formula; space group; system; theory; remark; result
Sc3Pd2Ni; P-3m1; (10-10) surface, 3.9 Å film; SG4; -; work function 2.8 eV
(100)-oriented Ti5As2S surface; Pbam; 10.2 Å slab; r2SCAN meta-GGA; -; surface energy 2.0 J m-2
(110)-oriented ScPd2Pb surface; Fm-3m; 4.7 Å slab; DFT (PBEsol); -; work function 3.9 eV
BaPd2Ge; P63/mmc; (11-20) surface, 6.6 Å film; BLYP; doubtful: it includes the strain energy of another functional's geometry; surface energy 0.5 J m-2
NaLi2Ca6N3Se3; C2/m; -; r2SCAN meta-GGA; -; "directional harmonic mean hole mass ⟨1/mh*⟩⁻¹ 0.471 m_e; mixing energy relative to LiCa2NSe and NaCa2NSe in the P4/mmm structure -2.039 meV atom⁻¹"
TaIrCoAl; P4mm; Ti substituting for Ta, 1 in 8; HSE06 hybrid DFT; -; density of states N(E) averaged over approximately EF ± 0.4 eV 0.422 states/eV per atom
NiVO4; Imma; molybdenum on the vanadium site (Mo_V), substituted fraction x = 1/6; r²SCAN+rVV10; doubtful: it includes the strain energy of another functional's geometry; energy of substitution 0.8 eV
(100)-oriented MoGeSi surface; P4/nmm; 8.5 Å slab; DFT (PBEsol); -; work function 4.8 eV